Calculated properties

Within DFT (PBEsol), HgBe3Se3Te [P3m1, no. 156] is found to have an E_f of -0.45 eV per atom.
CuGaI4 [I-4] was studied in N12 (remark: doubtful: it relaxed to a cell whose proportions differ from the given one's by over 8%), where its computed electronic band gap equals 2.07 eV.
Ba2SrH3O3Br3 [R3, no. 146] (under uniaxial strain of +1% in the [11-20] direction) was studied in hybrid DFT (HSE06), where its computed electronic band gap equals 5.49 eV.
trigonal AgC2N3 (under uniaxial strain of +1% in the [1-100] direction) was studied in LC-ωPBE+SOC, where its computed electronic band gap equals 9.56 eV.